Simulation summary

Crystal	Space group	Theory	Result
HfZnGe	No. 129	DFT (r2SCAN)	plasma frequency 3.67 eV; rms Fermi velocity 4.59 ×10⁵ m/s; resistivity times mean free path 18.9 ×10⁻¹⁶ Ω m²; lowest plasma frequency 3.15 eV; highest plasma frequency 4.53 eV; resistivity times mean free path along best axis 12.9 ×10⁻¹⁶ Ω m²
Pb(HF$_{2}$)F$_{3}$	No. 15	DFT (r2SCAN)	r2SCAN gap without the coupling 3.01 eV
RbAu4In2	I4/mcm	DFT (r2SCAN)	permittivity at 633 nm (ε1) -3.0; permittivity at 633 nm (ε2) 11
Tl$_{3}$Ce$_{2}$BiS$_{6}$	No. 12	r²SCAN+rVV10	electron mass (along [10−1]) 0.18 m_e; electron mass (at 3° from [101]) 0.54 m_e; electron mass (along b) 0.71 m_e